CoC4N6 (Pnnm), S substituting for N (next to 1 C), 1 in 24; DFT-r2SCAN; net magnetic moment of the simulation cell (spin only): 5 μ_B; highest spin moment of any atom: 1.499 μ_B
VAlO4 (F-43m, No. 216), Ge replacing Al, 1/8 substitution; HLE16; net magnetic moment of the simulation cell (spin only): 1 μ_B; highest spin moment of any atom: 0.338 μ_B
OsLi4H6 (R-3c, No. 167), Co replacing Os, 1/4 substitution; DFT-PBEsol (remark: doubtful); net magnetic moment of the simulation cell (spin only): 0.407 μ_B; highest spin moment of any atom: 0.186 μ_B
K2ZnTe2 (C2/c), neutral Zn vacancy, 30-atom cell; DFT-r2SCAN; net magnetic moment of the simulation cell (spin only): 2 μ_B; highest spin moment of any atom: 0.289 μ_B
ZrS2 (C2/m, No. 12), neutral S-site vacancy (site 2 of 3), 36-atom host supercell; DFT (LDA) (remark: doubtful); net magnetic moment of the simulation cell (spin only): 0.000 μ_B
NiMg7O8 (P4/mmm, No. 123), Cu replacing Mg (site 3 of 4), 1/28 substitution; DFT-r2SCAN (remark: doubtful); net magnetic moment of the simulation cell (spin only): 7 μ_B; highest spin moment of any atom: 1.683 μ_B
YK2SbS4 (P2/m, No. 10), neutral interstitial Cu atom, 32-atom host supercell; TASK; net magnetic moment of the simulation cell (spin only): 1 μ_B; highest spin moment of any atom: 0.250 μ_B
CdCu2SiSe2Te2 (C2, No. 5), Sb replacing Si, 1/5 substitution; WC (remark: doubtful); net magnetic moment of the simulation cell (spin only): 0.474 μ_B; highest spin moment of any atom: 0.041 μ_B
reidite (ZrSiO4) (I41/a), La substituting for Zr, 1 in 4; DFT-r2SCAN; net magnetic moment of the simulation cell (spin only): 1 μ_B; highest spin moment of any atom: 0.214 μ_B
V2Bi4O11 (P-1, No. 2), Mg replacing Bi (site 2 of 2), 1/8 substitution; DFT-r2SCAN; net magnetic moment of the simulation cell (spin only): 1 μ_B; highest spin moment of any atom: 0.144 μ_B
SeS2 (P1), Sb substituting for Se (site 1 of 2), 1 in 12; rVV10; net magnetic moment of the simulation cell (spin only): 1 μ_B; highest spin moment of any atom: 0.269 μ_B
rock-salt InN, vanadium replacing In, 1/16 substitution; DFT-HSE06; net magnetic moment of the simulation cell (spin only): 2 μ_B; highest spin moment of any atom: 1.935 μ_B